{"compound": "amorphous ternary oxide containing indium and zinc in a mole ratio of 1 to 1", "system": "In atom (neighbours O at 2.00, 2.13, 2.25 and 2.32 Å; H at 1.80 and 2.36 Å; nearest metal Zn at 2.96 Å; 1.8 Å from the defect) at an O vacancy holding two H (charge 0; as two H on metals; the missing O was bonded to 4 In; nearest metals In at 2.1 Å, In at 2.2 Å, In at 2.2 Å, In at 2.3 Å and Zn at 3.5 Å)", "method": "r2SCAN", "remark": "not checked against measurements; a learned potential made the glass; with the core hole its sign may differ", "initial-state chemical shift of the In 1s binding energy from its mean in the defect-free film [eV]": 0.21, "change in the atom's initial-state In 1s binding energy on introducing the defect [eV]": 0.16}